DFT results

ordered Hf0.5Ti0.5N in P4/mmm, #123, at a pressure of 6 GPa / DFT-PBE / D(E) averaged from about 0.2 eV below to about 0.2 eV above EF: 0.404 states/eV per atom / average vF: 7.454 10⁵ m/s